hexagonal Co2Fe3Y (space group P6/mmm) by r2SCAN => formation energy -0.09 eV per atom
HfZr2O6 (space group Pca21) by r2SCAN => formation energy -3.74 eV per atom
Ba2CuO2(BO3) (space group C2/m) by r2SCAN => formation energy -2.39 eV per atom
orthorhombic CrF3 (space group Pnma) by r2SCAN+U => formation energy -3.01 eV per atom; vs measured: CrF3 (R-3c): formation enthalpy = -1110 kJ/mol, or -2.876 eV/atom (298 K)
inverse Heusler CoCr2Ga by r2SCAN => formation energy -0.01 eV per atom
tetragonal ScSi3 (space group I4/mmm) by r2SCAN => formation energy -0.27 eV per atom
rhombohedral Bi3ScSn2 (space group R3m) by r2SCAN+rVV10 => formation energy -0.11 eV per atom
Sr3CoNbN4 (space group P-1) by r2SCAN => formation energy -1.01 eV per atom
monoclinic Al2N4SiZn (space group P21) by r2SCAN => formation energy -1.29 eV per atom
hexagonal In2Te3 (space group P6122) by r2SCANh => formation energy -0.47 eV per atom; vs measured: In2Te3 (ZnS type, F-43m): formation enthalpy = -199 kJ/mol, or -0.412 eV/atom (298 K)
monoclinic Mo2O5 (space group C2/c) by r2SCAN+rVV10 => formation energy -2.11 eV per atom
orthorhombic InMgPdSb3 (space group Imm2) by r2SCAN+rVV10 => formation energy -0.20 eV per atom